Calculated properties

* one Xe atom on free-standing monolayer h-BN with a four-atom hole (one N and its three neighbours) whose 6 rim atoms are replaced by O, in its physisorption well: HSE06-D3(BJ) on r²SCAN+rVV10 geometries calculated band gap at Γ for a periodic sheet of 68 atoms 5.83 eV
* one Ar atom on free-standing pristine monolayer h-BN, in its physisorption well: HSE06-D3(BJ) on r²SCAN+rVV10 geometries calculated band gap at Γ for a periodic sheet of 72 atoms 5.63 eV
* one NH3 molecule on free-standing pristine hexagonal bilayer SiO2, in its physisorption well: HSE06-D3(BJ) on r²SCAN+rVV10 geometries calculated band gap at Γ for a periodic sheet of 84 atoms 5.55 eV
* one B atom on free-standing monolayer h-BN with a divacancy, where it lands: r²SCAN+rVV10 calculated band gap at Γ for a periodic sheet of 70 atoms 1.53 eV